First-principles data

| Formula | Symmetry | Case | Functional | Remark | Result |
|---|---|---|---|---|---|
| gaseous LaCl2(OMe) | - | name: dichloro(methoxo)lanthanum | ωB97M-V//ωB97X-D3(BJ) | - | La 6s contribution to the orbital occupied by the extra electron at the optimized anion geometry 46 %; La 5d contribution to the orbital occupied by the extra electron at the optimized anion geometry 33 %; share of the attached electron's orbital in the relaxed anion not accounted for by the isolated atoms' occupied shells 19 %; rms radius of the anion orbital holding the extra electron after geometry relaxation 2.6 Å |
| amorphous In-Zn oxide (In:Zn = 1:3) | - | Zn atom (bonded to 4 O; 3.05 Å from the defect) at an O vacancy (charge +2; the missing O was bonded to 1 In and 3 Zn; nearest metals Zn at 1.9 Å, In at 2.6 Å, Zn at 2.7 Å, Zn at 2.7 Å and Zn at 3.1 Å) | r2SCAN meta-GGA | such values missed their lab check; a learned potential made the glass | nuclear quadrupole coupling constant C_Q of ⁶⁷Zn 36.2 MHz; electric-field-gradient (EFG) asymmetry η 0.33 |
| an isolated pair of neutral Sc and Ag atoms | - | lowest electronic state found, head-on collision, by centre-of-mass energy | scalar-relativistic r2SCAN | not checked against measurements | distance of closest approach at 1 eV 1.930 Å; distance of closest approach at 3 eV 1.796 Å; distance of closest approach at 10 eV 1.569 Å; distance of closest approach at 30 eV 1.326 Å; distance of closest approach at 100 eV 1.049 Å; distance of closest approach at 300 eV 0.815 Å |
| Al-doped InGaZnO4 (R3m, 11.1% of Zn sites substituted, 1.4×10²¹ cm⁻³) | - | crystalline, Ga and Zn in distinct layers, ordered neutral dopants, lattice constants fixed at pristine r2SCAN values, SOC neglected | TASK on r2SCAN geometries | not checked against measurements | EF − EC (rigid-band approximation, undoped host at the same electron concentration) 1.249 eV; density of states at EF with the host bands unperturbed and EF shifted to give the same electron concentration 2.1e+21 per eV per cm³ |
| adlayer of atomic N on Al-terminated D023-ZrAl3(110) | - | slab area 1.47 × 10⁻¹⁴ cm² per cell | harmonic free energies on optB88-vdW//rev-vdW-DF2 | not checked against measurements; rough, and ignores reactions; a lower bound, as no denser layer was counted | equilibrium coverage at 200 °C and 10 Pa N2 10.2 per nm²; equilibrium coverage at 300 °C and 10 Pa N2 10.2 per nm²; equilibrium coverage at 400 °C and 10 Pa N2 10.2 per nm² |
| WB4 | P63/mmc | - | rev-vdW-DF2 | not checked against measurements | enthalpy of formation -0.24 eV/atom |
| tetragonal (P42/nmc) phase of Hf0.5Zr0.5O2 doped with Sc on 12.5% of cation sites, with 3.12% of the O sites vacant for charge compensation | - | in-plane cell vectors of the polar phase's (111) plane scaled by -2% biaxial strain, own orientation of lowest energy, one special quasi-random Hf14Zr14Sc4O62 cell | HSE06 on r2SCAN+rVV10 geometries | not checked against measurements | calculated band gap (counting any defect levels) 5.75 eV |
| gaseous CuCp(thf) | - | name: (cyclopentadienyl)(tetrahydrofuran)copper | ωB97M-V without VV10//ωB97X-D3(BJ) | - | molecular dipole moment 5.54 D |
| Al | Fm-3m | W-N pair (W on Al's site and interstitial N), 108-site supercell | r2SCAN meta-GGA | - | W–N interatomic distance (most energetically favourable geometry identified) 4.29 Å |
| unpassivated, adsorbate-free Ge(001) surface, 2×1 | - | reaction AsH3(g) → AsH2* + H* (dissociative adsorption; AsH2 goes to the Ga atom and H to the Ge atom) at the two atoms of one dimer (bare Ge and bare Ga), slab model with a 2.56 nm² lateral cell | rev-vdW-DF2//r2SCAN+rVV10 | r2SCAN+rVV10 missed its lab check on barriers; a higher saddle may lie on the way | ETS − E(separated reactants) 0.13 eV; reverse activation energy 1.14 eV |
| aqueous cleavage of the Si-O bond of SiF2-O in the ring SiF2O(SiH2O)4 (a cluster model of SiO2) by H3PO4 | - | associative attack at 1 molar etchant, with 3 more water molecules included explicitly | ωB97M-V/C-PCM//B3LYP-D4 | this method missed its lab check | ΔG‡ at 25 °C (maximum rise in G from the reactants or any prior minimum) 55.5 kJ/mol; lg(k/s⁻¹) per bond from Eyring theory at 25 °C and c(etchant) = 1 mol/L 3.1 |
| AlH3(N(CH3)3) adsorbed on Al-terminated RuAl(100) precovered with 2.5 acac per nm² | - | 1.61 nm² cell, acac: acetylacetonate | rev-vdW-DF2 | - | shortest bond between an Al atom of the adsorbate and an Al atom of the surface 2.72 Å; shortest interfacial Al–Ru bond, adsorbate Al to surface Ru 2.91 Å; shortest interfacial H–Al bond, adsorbate H to surface Al 1.72 Å; adsorbate Al–N bond length 2.18 Å; length of the longest C-N bond within the adsorbed species 1.49 Å; length of the longest Al-H bond within the adsorbed species 1.78 Å |
| aqueous species Mg(NH2OH)(OH)(H2O)4⁺ | - | octahedral, singlet, ligand bound by 1 amine N, protonated at O on N; ligand, in any protonation state: hydroxylamine | ωB97M-V/SMD//B3LYP-D4 with no outer waters | - | q_IAO(Mg) 1.65 e; net charge on the NH2OH ligand from IAO population analysis -0.08 e; average intrinsic atomic orbital (IAO) charge per coordinated water molecule 0.05 e; hydroxide ligand IAO charge -0.77 e; IAO partial charge of the most positively charged hydrogen atom 0.433 e |
| reaction MoCp(CO)* → Mo(CO)* + (Cp)* on Mo(321) | - | - | r2SCAN+rVV10//rev-vdW-DF2 | this method puts whole depositions too far uphill | reaction energy E_rxn, non-interacting separate adsorbates 0.03 eV |
| the reaction CFO* → CF* + O* on W(110) | - | - | r2SCAN+rVV10//rev-vdW-DF2 | the same calculation in rev-vdW-DF2 missed its lab check | forward barrier Ea,fwd, referenced to the adsorbed reactant 0.25 eV |
| fragmentation of gaseous PO2Br⁺ to PO2⁺ and a neutral Br atom | - | - | ωB97M-V//ωB97X-D3(BJ) | not checked against measurements | E_diss at 0 K 1.79 eV |